Calculated properties

HSE06 hybrid DFT predicts that a B dopant on a Ga site neighboring a Zn dopant on a Ga site (B(Ga)–Zn(Ga)) in wurtzite gallium nitride (P63mc) (lowest-energy configuration for each charge state) (remark: not checked against measurements) has a lowest principal value of the elastic dipole (positive if it expands the crystal) (charge -1, Fermi level at the valence band top) of -16.2 eV, a middle principal value of the elastic dipole (positive if it expands the crystal) (charge -1, Fermi level at the valence band top) of -14.1 eV and a highest principal value of the elastic dipole (positive if it expands the crystal) (charge -1, Fermi level at the valence band top) of -12.9 eV.
DD-r2SCAN gives a F dopant on an O site neighboring a Mg dopant on an Al site (F(O)–Mg(Al)) in theta-alumina (lowest-energy configuration for each charge state) (remark: not checked against measurements) a lowest principal value of the elastic dipole (positive if it expands the crystal) (charge 0) of 5.1 eV, a middle principal value of the elastic dipole (positive if it expands the crystal) (charge 0) of 7.3 eV and a highest principal value of the elastic dipole (positive if it expands the crystal) (charge 0) of 9.4 eV.
r2SCAN meta-GGA predicts that a La dopant on a Hf site neighboring H in an interstitial position (La(Hf)–H(i)) in m-hafnium oxide (lowest-energy configuration for each charge state) (remark: not checked against measurements) has a lowest principal value of the elastic dipole (positive if it expands the crystal) (charge 0) of 12.6 eV, a middle principal value of the elastic dipole (positive if it expands the crystal) (charge 0) of 22.5 eV and a highest principal value of the elastic dipole (positive if it expands the crystal) (charge 0) of 24.1 eV.
DD-r2SCAN predicts that a Sc dopant on a Hf site neighboring H in an interstitial position (Sc(Hf)–H(i)) in ordered Hf0.5Zr0.5O2 (Pc) (chemically ordered alloy, most stable configuration at every charge state) (remark: not checked against measurements) has a lowest principal value of the elastic dipole (positive if it expands the crystal) (charge 0) of -0.7 eV, a middle principal value of the elastic dipole (positive if it expands the crystal) (charge 0) of 2.4 eV and a highest principal value of the elastic dipole (positive if it expands the crystal) (charge 0) of 4.9 eV.
r2SCAN meta-GGA gives Mg on C's site next to N on C's site in C (Fd-3m) (in its lowest form at each charge) a lowest principal value of the elastic dipole (positive if it expands the crystal) (charge +1, Fermi level at the valence band top) of 25.7 eV, a middle principal value of the elastic dipole (positive if it expands the crystal) (charge +1, Fermi level at the valence band top) of 25.7 eV and a highest principal value of the elastic dipole (positive if it expands the crystal) (charge +1, Fermi level at the valence band top) of 33.8 eV.
r2SCAN meta-GGA predicts that a Sc dopant on a Mg site neighboring H in an interstitial position (Sc(Mg)–H(i)) in rock-salt magnesium oxide (lowest-energy configuration for each charge state) (remark: the pair may not be bound; not checked against measurements) has a lowest principal value of the elastic dipole (positive if it expands the crystal) (charge +2, Fermi level at the valence band top) of 8.1 eV, a middle principal value of the elastic dipole (positive if it expands the crystal) (charge +2, Fermi level at the valence band top) of 13.5 eV and a highest principal value of the elastic dipole (positive if it expands the crystal) (charge +2, Fermi level at the valence band top) of 13.5 eV.
DD-r2SCAN predicts that an Al dopant on a Sc site neighboring an O vacancy (Al(Sc)–V(O)) in cubic scandium oxide (lowest-energy configuration for each charge state) (remark: not checked against measurements) has a lowest principal value of the elastic dipole (positive if it expands the crystal) (charge +2, Fermi level at the valence band top) of -11.3 eV, a middle principal value of the elastic dipole (positive if it expands the crystal) (charge +2, Fermi level at the valence band top) of -6.9 eV and a highest principal value of the elastic dipole (positive if it expands the crystal) (charge +2, Fermi level at the valence band top) of -0.7 eV.
DD-r2SCAN predicts that a Ga dopant on a Sn site neighboring an In dopant on a Sn site (Ga(Sn)–In(Sn)) in tetragonal rutile tin dioxide (lowest-energy configuration for each charge state) (remark: the supercell may bias an open shell's anisotropy; not checked against measurements) has a lowest principal value of the elastic dipole (positive if it expands the crystal) (charge -1, Fermi level at the valence band top) of -1.6 eV, a middle principal value of the elastic dipole (positive if it expands the crystal) (charge -1, Fermi level at the valence band top) of -0.3 eV and a highest principal value of the elastic dipole (positive if it expands the crystal) (charge -1, Fermi level at the valence band top) of 5.8 eV.
r2SCAN meta-GGA predicts that a Hf dopant on an Al site neighboring a Sr dopant on a La site (Hf(Al)–Sr(La)) in rhombohedral lanthanum aluminate (R-3c) (lowest-energy configuration for each charge state) (remark: rough, as the host's stress is far from linear; not checked against measurements) has a lowest principal value of the elastic dipole (positive if it expands the crystal) (charge 0) of 18.2 eV, a middle principal value of the elastic dipole (positive if it expands the crystal) (charge 0) of 19.1 eV and a highest principal value of the elastic dipole (positive if it expands the crystal) (charge 0) of 19.8 eV.
DD-r2SCAN predicts that Au on Si's site next to Te on Si's site in diamond cubic Si (Fd-3m) (in its lowest form at each charge) has a lowest principal value of the elastic dipole (positive if it expands the crystal) (charge -1, Fermi level at the valence band top) of 8.8 eV, a middle principal value of the elastic dipole (positive if it expands the crystal) (charge -1, Fermi level at the valence band top) of 10.3 eV and a highest principal value of the elastic dipole (positive if it expands the crystal) (charge -1, Fermi level at the valence band top) of 10.3 eV.
HSE06 hybrid DFT gives Mn in an interstitial position (Mn(i)) in cubic boron nitride (lowest-energy state along the hop path) (remark: a rival form or path lies close; not checked against measurements) a lowest principal value of the elastic dipole (positive if it expands the crystal) (charge +2, Fermi level at the valence band top) of 22.7 eV, a middle principal value of the elastic dipole (positive if it expands the crystal) (charge +2, Fermi level at the valence band top) of 32.7 eV and a highest principal value of the elastic dipole (positive if it expands the crystal) (charge +2, Fermi level at the valence band top) of 58.2 eV.
HSE06 hybrid DFT gives an Ir dopant on a Ga site (Ir(Ga)) in monoclinic gallium oxide (lowest-energy configuration for each charge state) (remark: the supercell may bias an open shell's anisotropy; not checked against measurements) a lowest principal value of the elastic dipole (positive if it expands the crystal) (charge +1, Fermi level at the valence band top) of 1.3 eV, a middle principal value of the elastic dipole (positive if it expands the crystal) (charge +1, Fermi level at the valence band top) of 3.2 eV and a highest principal value of the elastic dipole (positive if it expands the crystal) (charge +1, Fermi level at the valence band top) of 4.8 eV.